## bare monoclinic ZrO2(-111), surface Zr atom (bonded to 6 O, and to F of the adsorbate; 1.4 Å below the adsorbate-free surface's top heavy atom) beside intact adsorbed hexafluoroacetylacetone (enol), coverage 0.75 per nm²
PBEsol ΔSCF on r²SCAN+rVV10 geometries results
remark: its lab check passed, but had no case like this; at best metastable, as a reacted form is lower; less sure for a transition metal in a compound
core-level Zr 3d5/2 binding-energy shift (relative to the substrate's own line): 0.15 eV